{"compound": "Al2ZnGeN4", "space_group": "I-42m", "method": "r²SCAN, on the structure from HSE06, of the electrons alone, at long wavelengths", "refractive index in r2SCAN": 2.202, "birefringence in r2SCAN": 0.004}
{"compound": "Zn2HgSe3", "space_group": "Fdd2", "method": "r²SCAN, on the structure from r²SCANh, of the electrons alone, at long wavelengths", "refractive index in r2SCAN": 2.800, "birefringence in r2SCAN": 0.034}
{"compound": "ordered In0.25Al0.75Sb", "space_group": "P-43m", "method": "r²SCAN, on the structure from HSEsol, of the electrons alone, at long wavelengths", "refractive index in r2SCAN": 3.293, "birefringence in r2SCAN": 0.000}
{"compound": "CaTlCsO3", "space_group": "Cmcm", "method": "r²SCAN, on the structure from r²SCAN0, of the electrons alone, at long wavelengths", "refractive index in r2SCAN": 1.992, "birefringence in r2SCAN": 0.069}